Calculated properties

Ir2LaB2N [I4/mmm] by r²SCAN => product of resistivity and electron mean free path along the c direction 23.74 10⁻¹⁶ Ω m²
In3PtPd2 [P-3m1] by HSE12s (remark: without LO-TO splitting) => top zone-centre optical mode 156 cm⁻¹
CdLiCsSe2 [I-4m2] by PET-OMat-S (machine-learned potential) => atomic volume 29.7 Å3/atom
Ir3CoNb2 [R-3m] by MS-PBEl => computed electronic band gap 0.00 eV
CdLiPTe4 [I-4] by r²SCAN => theoretical density 4.579 g/cm3, average nearest-neighbor distance 2.563 angstrom, a-axis length 6.758 angstrom, lattice parameter c 10.49 angstrom, mean first-shell distance ⟨R⟩ for the Te site 2.468 angstrom
Li3ClI2 [Imm2], +1.5% biaxial strain in the (001) plane, other dimensions held by WC => computed Eg^dir 4.219 eV
ordered In0.4Ga0.6P0.8Sb0.2 [R3m] by r²SCAN => atomic volume 24.1 Å3/atom
Ti3VAl2C2 [P3m1] by HSE (remark: doubtful: the average over energy may be far from the value at the Fermi level itself, and can even change the other way) => electronic density of states near the Fermi level (within about 0.2 eV) 0.246 states/eV per atom
Sc3CuNi2 [P4/mmm] by MACE-MPA-0 (machine-learned potential) => atomic volume 16.4 Å3/atom
cubic double perovskite strontium aluminum tantalate by DFT-LDA => atomic volume 11.4 Å3/atom
V3NbCo4 [I4/mmm] by SevenNet-0 (machine-learned potential) => enthalpy of formation -0.08 eV/atom
Al2RhRu3Ti2 [P4/mmm] by GGA-PBEsol => bulk elastic modulus 225 GPa
rhombohedral lanthanum iron oxide, [0001] axis strained uniaxially by -2% by DFT-LDA => net magnetization 0.78 μB/atom [experiment: unstrained LaFeO3 (orthorhombic perovskite, Pnma): saturation moment per atom 0.0088 μB (single crystal, in a saturating field, weak ferromagnetic moment of canted antiferromagnet, bulk)]
nickel metasilicate [R-3], [0001] axis strained uniaxially by -1.5% by MACE-MPA-0 (machine-learned potential) => strain energy 2.026 meV/atom, tension-positive uniaxial stress -4.754 GPa
NbBiCa2O6 [R-3] by GGA-PBEsol => Debye temperature from elastic constants 454.8 K
ordered NaSn0.5Ge0.5Cl3 [R3] by EV93 => computed Eg^dir 3.260 eV
SrSbBiO6 [P312] by DFT-LDA => mean electronic dielectric constant ε∞ 3.909, mean long-wavelength refractive index 1.977, linear birefringence (e-ray index minus o-ray index) -0.269
Sc2Se2Te [Immm] by DD-r²SCANH => computed electronic band gap 1.55 eV
PtMo4 [R-3m] by r²SCAN => atomic volume 15.6 Å3/atom
CuBiO4 [I-4] by GGA-PBEsol => atomic volume 13.9 Å3/atom
ordered In0.5Ga0.5As0.75P0.25 [R3m] by vdW-DF-cx (remark: doubtful: it includes the strain energy of another functional's geometry) => formation energy referenced to the R-3m phases of InGaP2 and InGaAs2 4.299 meV/atom
Ti2Nb2CN3 [Pm] by GGA-PBEsol => electronic density of states near the Fermi level (within about 0.2 eV) 0.684 states/eV per atom, G_VRH 164.0 GPa, Hill-averaged Young's modulus 413.9 GPa, polycrystalline Poisson's ratio ν (Hill average) 0.262, polycrystalline P-wave velocity 8.668 km/s, S-wave velocity of the polycrystalline material 4.923 km/s
Cd4SeTe3 [Pm], -1.5% biaxial strain in the (001) plane by PET-OMAD-S (machine-learned potential) (remark: without LO-TO splitting) => top zone-centre optical mode 180 cm⁻¹
SrYZn2Si2 [P-3m1] by DFT-LDA => atomic volume 20.4 Å3/atom